Computed values

| compound | symmetry | system | theory | remark | net spin magnetisation per cell [Bohr magnetons] | highest spin magnetic moment among all atomic sites [Bohr magnetons] |
|---|---|---|---|---|---|---|
| In2AlP3 | Pm | neutral native P interstitial (P(i)), 24-atom simulation cell | DFT-PBEsol | doubtful | 0.111 | 0.025 |
| Mg3V2O8 | Cmce | Mg-site Sb (Sb(Mg)) (site 2 of 2), 1/6 substitution | DFT-r2SCAN | - | 1 | 0.420 |